Computed values

one-shot HSE06 on r2SCAN+rVV10 orbitals and geometries run on a free-standing (101) film of 6 cation layers cut from tetragonal (P42/nmc) HfO2, indexed on a 3.6 × 3.6 × 5.2 Å cell, 1×2 cell, bare, doped with 2 Y for Hf and 1 O vacancy per 89 Å² cell, dopants in the second cation layer (remark: not checked against measurements; the doped film is only metastable) finished: doping reaction energy (reactant: bixbyite Y2O3, by-product: monoclinic HfO2) = -0.845 eV per Y
r2SCAN+rVV10 run on isolated slab with 6 metal-atom layers built from bulk P21/c ZrO2 in the (-111) orientation, Y-doped in the first subsurface cation layer, 2 Y on Zr sites and 1 oxygen vacancy per 44 Å², unpassivated (remark: not checked against measurements) finished: doping reaction energy (reactant: bixbyite Y2O3, by-product: monoclinic ZrO2) = 0.403 eV per Y, change in vacuum-level discontinuity on dopant incorporation (surface near the dopants minus remote surface) = -0.51 eV
r2SCAN+rVV10 run on 8-cation-layer α-Al2O3(01-12) slab (corundum, R-3c) in vacuum, indexed on a 4.8 × 4.8 × 13.0 Å cell, 2×2 cell, bare, doped with 1 Y for Al per 97 Å² cell, dopants in the middle layers (remark: not checked against measurements) finished: solution energy (taking up bixbyite Y2O3 and giving off corundum) = 2.515 eV per Y, magnitude of the doping-induced change in the vacuum-level step = 0.20 eV